Calculated properties

Formula; Case; Theory; Remark; Result
5-layer stack of WS2 in AbA BaB CbC BcB CbC stacking; stacking listed bottom to top, anions in uppercase; DFT-LDA; not checked against measurements; "average electrostatic potential at the atoms of layer 2 relative to those of layer 1 (layers numbered from the bottom) 13.0 mV; average electrostatic potential at the atoms of layer 3 relative to those of layer 2 (layers numbered from the bottom) 78.1 mV; average electrostatic potential at the atoms of layer 4 relative to those of layer 3 (layers numbered from the bottom) -0.4 mV; average electrostatic potential at the atoms of layer 5 relative to those of layer 4 (layers numbered from the bottom) -11.8 mV"
3-layer stack of BN in Ab Ca Ab stacking; stacking listed bottom to top, anions in uppercase; rev-vdW-DF2; not checked against measurements; "average electrostatic potential at the atoms of layer 2 relative to those of layer 1 (layers numbered from the bottom) -104.2 mV; average electrostatic potential at the atoms of layer 3 relative to those of layer 2 (layers numbered from the bottom) 104.2 mV"
5-layer stack of MoS2 in AbA BcB CbC AcA CbC stacking; stacking listed bottom to top, anions in uppercase; DFT-LDA; not checked against measurements; "average electrostatic potential at the atoms of layer 2 relative to those of layer 1 (layers numbered from the bottom) -68.7 mV; average electrostatic potential at the atoms of layer 3 relative to those of layer 2 (layers numbered from the bottom) -0.1 mV; average electrostatic potential at the atoms of layer 4 relative to those of layer 3 (layers numbered from the bottom) 81.6 mV; average electrostatic potential at the atoms of layer 5 relative to those of layer 4 (layers numbered from the bottom) -94.5 mV"